* PbHg2ZnTe2S2 (Pmm2): optB88-vdW (remark: doubtful: the cell and its end members may not have kept one structure) ΔE_mix vs. Pmm2 PbHg2ZnTe4 and Pmm2 PbHg2ZnS4 60.16 meV/atom